DFT results

* CuAl2 (copper dialuminide) (I4/mcm, no. 140), substitutional Ca impurity at the Al site: PBEsol on r2SCAN geometries (remark: not checked against measurements) solution energy of Ca relative to bulk Ca and bulk Al 0.24 eV
* Mo3Si (trimolybdenum silicide) (Pm-3n, no. 223), B bound to the Mo vacancy, B with 2 Si and 6 Mo neighbors, incl. vacancy formation, μ_B from α-rhombohedral B, μ_Mo from pure Mo: RPBE on rescaled r2SCAN geometries (remark: not checked against measurements) solution energy without ZPE correction 2.15 eV
* Sc2O3 in the amorphous state, one Ar atom, lowest-energy interstitial site of one cell, centre 0.81 Å from the nearest pristine host atom, shortest contact with the host Ar···O 2.64 Å: rev-vdW-DF2 on r2SCAN+rVV10 geometries (remark: not checked against measurements; a learned potential made the glass; bonds of the glass change) solution energy (relative to the free gas, negative if bound) 2.23 eV
* ZrC (zirconium monocarbide) (Fm-3m, no. 225), substitutional Os impurity at the C site, chemical potentials bounded by the elemental phases or spontaneous vacancy formation, competing compounds not considered: PBEsol on r2SCAN geometries (remark: not checked against measurements) heat of solution of bulk osmium at the Zr-rich limit 6.39 eV, heat of solution of bulk osmium at the C-rich limit 7.35 eV
* Ir atom dissolved interstitially in amorphous AlN, +3 charge state, Fermi level at the middle of the gap, averaged over supercells using the most stable site in each: PBEsol on r2SCAN geometries (remark: not checked against measurements; a learned potential made the glass; charge or spin leaves the guest in some cells) solution energy relative to bulk Ir 5.10 eV, insertion energy relative to an isolated Ir atom -3.27 eV
* HfC (hafnium monocarbide) (Fm-3m, no. 225), substitutional Rh impurity at the Hf site: r2SCAN (remark: not checked against measurements) solution energy of Rh relative to bulk Rh and bulk Hf 4.58 eV
* ZrB2 (zirconium boride) (P6/mmm, no. 191), Cl bound to the Zr vacancy, Cl coordinated by 4 B and 2 Zr, vacancy formation energy included, Cl from HCl releasing H2, removed Zr referenced to elemental Zr: r2SCAN+rVV10 on rescaled r2SCAN geometries (remark: not checked against measurements) solution energy without ZPE correction 9.92 eV, E_sol incl. r2SCAN ZPE 9.92 eV
* OsAl (Pm-3m), Ta on Al's site: PBEsol on r2SCAN geometries (remark: not checked against measurements) solution energy of Ta relative to bulk Ta and bulk Al -0.63 eV